DFT results

Formula; Space group; Method; Result
monoclinic Sr6PN2Cl3; C2/m, monoclinic; r2SCAN+rVV10; CBM effective mass 0.58 mₑ
trigonal Li2CeCl6; P-31c, trigonal; r2SCAN+rVV10; "5d orbital population per Ce atom (occupied states) 2.0; 4f orbital population per Ce atom (occupied states) 1.0; band center ε_4f − E_VBM of occupied Ce states -0.58 eV; 3p orbital population per Cl atom (occupied states) 5.4; band center ε_3p − E_VBM of occupied Cl states -1.06 eV"
tetragonal Ce2AsTe3; P-4m2, tetragonal; r2SCAN+rVV10; density of states at the Fermi level with spin-orbit coupling 0.32 per eV per atom
Ba2CaIn3Sn4; P-4m2; r2SCAN; worst-axis resistivity scaling figure of merit ρ_0 × λ 24.6 ×10⁻¹⁶ Ω m²
SrCaAu2Al2; P-3m1; r2SCAN; "volume-specific absorption cross-section σ_abs/V of a small sphere in H₂O (400–700 nm) 38 μm²/μm³; volume-specific absorption cross-section σ_abs/V of a small sphere in H₂O (700–1350 nm) 4.9 μm²/μm³"
orthorhombic Ba3In2P4; Pnnm, orthorhombic; r2SCAN+rVV10; "B/G 1.65; longitudinal speed of sound 4.11 km/s; speed of sound (transverse waves) 2.38 km/s; mean sound velocity v_m 2.64 km/s; Debye temperature 253 K; amorphous limit of the lattice thermal conductivity 0.51 W/m-K"
rhombohedral BaPtCuGa; R3m, rhombohedral; r2SCAN; "4s orbital population per Ga atom (occupied states) 1.4; gallium 4s band centre (filled states only, Fermi level at zero) -6.93 eV; 4p orbital population per Ga atom (occupied states) 2.7; gallium 4p band centre (filled states only, Fermi level at zero) -3.06 eV"
monoclinic Ag2Sc2GeO6; C2/m, monoclinic; r2SCAN; enthalpy of formation -2.23 eV atom⁻¹